Simulation summary

## aluminum nitride (AlN), nitrogen-site silicon (SiN), charge 0, spin 1/2, about C1 symmetry, nucleus: Al with 3 N at 1.85 to 1.89 Å and 1 Si at 2.26 Å, 2.26 Å from the atom with the most spin
DD-PBE0 on HSE06 geometries results
remark: the isotropic part lacks core polarization
isotropic ²⁷Al hyperfine coupling a: 91.8 MHz
axial ²⁷Al hyperfine coupling b (A∥ = a + 2b): 16.5 MHz

## α-Al₂O₃ in R3̄c, no. 167, vacant oxygen site next to oxygen-site carbon (VO–CO), charge +1, spin 1/2, about C1 symmetry, nucleus: Al with 4 O at 1.77 to 2.03 Å and 1 C at 1.87 Å, 1.87 Å from the atom with the most spin
HSE06 results
remark: the isotropic part lacks core polarization
isotropic ²⁷Al hyperfine coupling a: -30.8 MHz
axial ²⁷Al hyperfine coupling b (A∥ = a + 2b): 2.86 MHz